Calculations on a free-standing (100) film of 4 cation layers cut from tetragonal (P42/nmc) ZrO2 (indexed on a 3.6 × 3.6 × 5.2 Å cell, bare) with LDA on r²SCAN+rVV10 geometries (remark: not checked against measurements) yield an energy of the crystal that it was cut from relative to the bulk monoclinic (P21/c) phase of 54.7 meV per cation. With one-shot HSE06 on r²SCAN+rVV10 orbitals and geometries, we obtain for a freestanding (110)-oriented Hf0.5Zr0.5O2 thin film 8 cation layers thick, cut from the ferroelectric orthorhombic Pca2_1 phase (spontaneous polarization along c, Hf and Zr on alternating atomic planes, 2:1 F-for-O exchange, 3 O replaced per 37 Å² of each surface) (remark: not checked against measurements) an energy of the crystal that it was cut from relative to the bulk monoclinic (P21/c) phase of 66.7 meV per cation. Calculations on a freestanding (111)-oriented HfO2 thin film 3 cation layers thick, cut from the ferroelectric orthorhombic Pca2_1 phase (polar c axis, coverage of 4 H2O per 45 Å² on each face) with one-shot HSE06 on r²SCAN+rVV10 orbitals and geometries (remark: not checked against measurements) yield an energy of the crystal that it was cut from relative to the bulk monoclinic (P21/c) phase of 71.9 meV per cation.